DFT results

At the DFT-r2SCAN level, the (11-1) surface of La5Ge3 in C2/m shows a work function of 2.51 eV.